First-principles data

We ran PBEsol on the band of the Si-O stretch of OH bonded to Hf and Si (one mode per cell) at the reacting site after the step O-HfCl3* + glycol → O-HfCl2(OCH2CH2OH)* + HCl (earlier: HfCl4 binds at O-H and loses Cl as HCl) on α-cristobalite SiO₂(101) surface with 4.9 single silanol groups per nm² (cell covering 1.6 square nanometres) (remark: not checked against measurements; another conformer than in r2SCAN+rVV10; the product may have lower forms; rough, from few k-points) and found that its infrared intensity (per cell, summed over both in-plane directions) is 170 km/mol.
When the band of the bend of SnH bonded to three Si (2 modes per cell) at the reacting site after the step GeH4(g) → GeH3* + H* (at the two atoms of one dimer (bare Si and bare Sn)) on clean Si(001)-2×1 (2.4 nm² cell) is calculated with PBEsol (remark: not checked against measurements; the product may have lower forms; rough, from few k-points), the infrared intensity (per cell, summed over both in-plane directions) is 820 km/mol.
When the band of the rock of NH2 bonded to Si (the lower in wavenumber of 2 such; one mode per cell) at the reacting site after the step N-H* + Hf(NMe2)4 → N-Hf(NMe2)3* + HNMe2 on amorphous Si₃N₄ slab bearing 4.3 NH₂ and 4.3 NH per square nanometer of surface (cell covering 1.2 square nanometres) is calculated with PBEsol (remark: not checked against measurements; one small patch, and a learned potential made the glass; the product may have lower forms; rough, from few k-points), the infrared intensity (per cell, summed over both in-plane directions) is 320 km/mol.